Within DFT-HSE06, cubic MoMn2Al [Fm-3m, No. 225] (remark: doubtful: it includes the strain energy of another functional's geometry) is found to have an E_f of 0.0 eV per atom.
orthorhombic CsTlInNbTe4 [I222, No. 23] was studied in AM05, where its E_f equals -0.4 eV per atom.
tetragonal MgZr2Au [P4mm, No. 99] was studied in MS-B86bl, where its E_f equals -0.4 eV per atom.
tetragonal LuScCu2O2Te2 [P4mm, No. 99] was studied in optPBE-vdW, where its E_f equals -1.8 eV per atom.